Task: estimate the r2SCAN + T-matrix and Boltzmann transport result for a Ni(i) center in wurtzite aluminium nitride (No. 186) (neutral, 1e20 defects/cm³, averaged over directions) (remark: this method missed its lab check).
Answer: reduction of the lattice thermal conductivity at 300 K 56 % and added thermal resistivity at 300 K 3.7 m K/kW

Q: What does HSE06 (partly with r2SCAN force constants) + T-matrix and Boltzmann transport give for Sr on C's site in 3C-SiC (F-43m) (charge +4, no free-carrier scattering, 1e20 defects/cm³) (remark: the same calculation in r2SCAN missed its lab check on dopants that give free carriers; the defect's scattering is probably a little low; from a small supercell, whose images affect the defect strongly; rough, as an atom is too loosely held to be harmonic)?
A: The reduction of the lattice thermal conductivity at 300 K is 70 % and the added thermal resistivity at 300 K is 4.3 m K/kW.